AM05 gives CdHgSTe [P3m1] (+2.4% uniaxial strain along [0001], other dimensions held) a strain energy per atom of 4.473 meV/atom and a longitudinal stress in uniaxial tension (+) or compression (−) of 2.021 GPa.
r2SCAN+D3(BJ) gives In₄Te₂SeS [P3m1] (-3% biaxial strain in the (0001) plane) a strain energy per atom of 14.64 meV/atom and an average in-plane stress (tensile positive) of -2.569 GPa.
PET-MAD-S 1.6 (machine-learned potential) gives GaInPAs [R3m] (+1.5% biaxial strain in the (0001) plane) a strain energy per atom of 4.362 meV/atom and an average in-plane stress (tensile positive) of 1.878 GPa.
GFN1-xTB (tight binding) predicts that Ga₂PAs [P3m1] (-3% biaxial strain in the (10-10) plane, other dimensions held) has a strain energy per atom of 20.98 meV/atom and an average in-plane stress (tensile positive) of -5.195 GPa.
PET-OMat-S (machine-learned potential) predicts that V₂Nd₂O₇ [Fd-3m] (+3% biaxial strain in the (001) plane, other dimensions held) has a strain energy per atom of 26.79 meV/atom and an average in-plane stress (tensile positive) of 10.70 GPa.
DFT-r2SCAN predicts that Hf3NbO8 [Pm-3m] (-3% biaxial strain in the (001) plane) has a strain energy per atom of 40.44 meV/atom and an average in-plane stress (tensile positive) of -21.12 GPa.
DFT-PBE predicts that orthorhombic NiSi [Pnma] (+2.25% shear strain between [100] and [001]) has a strain energy per atom of 2.551 meV/atom and a shear stress τ of 2.955 GPa.
DFT-PBEsol predicts that rock-salt SnP (-3% uniaxial strain along [001]) (remark: doubtful) has a strain energy per atom of 10.99 meV/atom.
MACE-MPA-0 (machine-learned potential) gives Mg3ZnO4 [Imm2] (+1% uniaxial strain along [100]) a strain energy per atom of 0.267 meV/atom and a longitudinal stress in uniaxial tension (+) or compression (−) of 0.738 GPa.
PBE+D3(BJ) gives Sc₂Se₂Te [R3m] (-1.5% biaxial strain in the (0001) plane, other dimensions held) a strain energy per atom of 4.326 meV/atom and an average in-plane stress (tensile positive) of -1.690 GPa.
GFN1-xTB (tight binding) predicts that AlGaP₂ [R3m] (-4.5% biaxial strain in the (0001) plane) has a strain energy per atom of 36.38 meV/atom and an average in-plane stress (tensile positive) of -6.163 GPa.
PET-MAD-S 1.6 (machine-learned potential) gives SnCdLa₂O₆ [P2₁/c] (+2.4% shear strain between [100] and [010]) a strain energy per atom of 1.407 meV/atom and a shear stress τ of 1.310 GPa.
GFN1-xTB (tight binding) gives W2Mo2Se7Te [P3m1] (-4.5% biaxial strain in the (0001) plane) a strain energy per atom of 46.99 meV/atom and an average in-plane stress (tensile positive) of -9.609 GPa.
DFT-PBEsol predicts that Ba₃Si₆N₂O₁₂ [P-3] (+2% uniaxial strain along [1-100], other dimensions held) has a strain energy per atom of 2.410 meV/atom and a longitudinal stress in uniaxial tension (+) or compression (−) of 3.106 GPa.
GFN1-xTB (tight binding) gives Mo₃WS₈ [Imm2] (-2% uniaxial strain along [001]) (remark: doubtful: it relaxed to a cell whose proportions differ from the given one's by over 8%) a strain energy per atom of 3.471 meV/atom and a longitudinal stress in uniaxial tension (+) or compression (−) of -3.212 GPa.
PET-OMat-S (machine-learned potential) predicts that a sheet of FeSe (-1.6% biaxial strain in its plane) has a strain energy per atom of 4.345 meV/atom and an average in-plane stress σ2D (+ tensile, − compressive) of -1.336 N/m.
PET-OMAD-S (machine-learned potential) predicts that Cs2ClBr [P4mm] (-1.5% biaxial strain in the (001) plane, other dimensions held) has a strain energy per atom of 2.156 meV/atom and an average in-plane stress (tensile positive) of -0.666 GPa.
DFT-PBE predicts that NiSiN₂ [P3m1] (+4.5% shear strain between [11-20] and [0001]) (remark: doubtful: it includes the strain energy of another functional's geometry) has a strain energy per atom of 3.923 meV/atom.
GFN1-xTB (tight binding) gives Ga₃In₂P₄As [Imm2] (-1.6% biaxial strain in the (010) plane) a strain energy per atom of 4.995 meV/atom and an average in-plane stress (tensile positive) of -2.127 GPa.
DFT (LDA) gives rock-salt LaN [Fm-3m] (-2.4% uniaxial strain along [001]) a strain energy per atom of 6.562 meV/atom and a longitudinal stress in uniaxial tension (+) or compression (−) of -5.131 GPa.
PET-OMAD-S (machine-learned potential) predicts that Ge₃SiO₈ [C2/m] (-2.4% uniaxial strain along [100], other dimensions held) has a strain energy per atom of 5.221 meV/atom and a longitudinal stress in uniaxial tension (+) or compression (−) of -8.008 GPa.
DFT (LDA) gives ε-FeSi [P2₁3] (-2% biaxial strain in the (111) plane) a strain energy per atom of 14.64 meV/atom and an average in-plane stress (tensile positive) of -11.47 GPa.
RPBE gives PbSb2O6-type SrSb₂O₆ [P-31m] (-3.6% biaxial strain in the (0001) plane, other dimensions held) a strain energy per atom of 38.44 meV/atom and an average in-plane stress (tensile positive) of -11.58 GPa.
rev-vdW-DF2 gives Ge₃Si [P-4m2] (+2% uniaxial strain along [001], other dimensions held) a strain energy per atom of 3.254 meV/atom and a longitudinal stress in uniaxial tension (+) or compression (−) of 2.245 GPa.
DFT-PBE predicts that AlGaAsSb [P3m1] (+1.6% biaxial strain in the (0001) plane, other dimensions held) has a strain energy per atom of 5.516 meV/atom and an average in-plane stress (tensile positive) of 2.059 GPa.
PET-OMAD-S (machine-learned potential) gives ZrSi₂O₆ [C222] (-3% biaxial strain in the (100) plane) a strain energy per atom of 11.91 meV/atom and an average in-plane stress (tensile positive) of -3.727 GPa.
GFN1-xTB (tight binding) predicts that a sheet of MoSSe (-3% biaxial strain in its plane) has a strain energy per atom of 18.71 meV/atom and an average in-plane stress σ2D (+ tensile, − compressive) of -3.326 N/m.
MACE-MPA-0 (machine-learned potential) gives Mo₇WN₈ [P3m1] (+1% biaxial strain in the (0001) plane, other dimensions held) a strain energy per atom of 4.351 meV/atom and an average in-plane stress (tensile positive) of 6.814 GPa.
DFT-r2SCAN gives a sheet of Ti2Se3S (+1.5% biaxial strain in its plane) a strain energy per atom of 4.532 meV/atom and an average in-plane stress σ2D (+ tensile, − compressive) of 1.629 N/m.
SevenNet-l3i5 (machine-learned potential) gives B2 ScRu [Pm-3m] (+3% uniaxial strain along [110]) a strain energy per atom of 4.346 meV/atom and a longitudinal stress in uniaxial tension (+) or compression (−) of 2.732 GPa.
PET-MAD-S 1.6+D3(BJ) (machine-learned potential) predicts that Cs4BiTaCl12 [R-3m] (+1% biaxial strain in the (0001) plane) has a strain energy per atom of 0.419 meV/atom and an average in-plane stress (tensile positive) of 0.207 GPa.
DFT-PBE gives t-ZrO₂ (-2.4% biaxial strain in the (001) plane) a strain energy per atom of 23.17 meV/atom and an average in-plane stress (tensile positive) of -13.71 GPa.